At the OFR2 level, aluminum at the titanium position in anti-CdI2-type dititanium monoxide (substitution level 1/18) (remark: doubtful: it includes the strain energy of another functional's geometry) shows a substitutional energy of 0.9 eV.
According to r²SCAN, neutral phosphorus on the gallium site (site 1 of 6) in monoclinic Ga6P4AsSb (Pm, #6) (24-atom simulation cell) has an average outward movement of the atoms coordinating the defect site of -0.009 Å and a largest host-atom relaxation distance of 0.167 Å.
At the r2SCAN+SOC level, tantalum at the platinum position (site 1 of 2) in D0c Pt3Al (substitution level 1/24) shows a substitutional energy of -0.6 eV.
At the r2SCAN+rVV10+SOC level, a sheet of HfSn3S5Se3 (Pm) (1 layer) shows an IP of 6.3 eV.
At the SOGGA level, a (100) slab of Zr4N5 (approx. thickness 11 Å, C instead of the outermost N) shows an average DOS within approximately ±0.2 eV of the Fermi level of 0.147 states/eV per atom.
According to HSE, trigonal Ta2CrC3 (P-3m1, #164) has an average DOS within approximately ±0.4 eV of the Fermi level of 0.184 states/eV per atom, a near-EF spin polarization of -1.90 % and a maximum site-projected spin moment of 2.522 Bohr magnetons.
At the vdW-DF2 level, the (010) surface of orthorhombic Ag2GeS2Te (Imm2, #44) (slab thickness = 11.9 Å) shows an IP of 5.4 eV.
According to HSE, a (0001) film of Mn3Fe (about 12 Å thick ({0001} on the underlying hexagonal axes)) has an electron work function of 5.0 eV.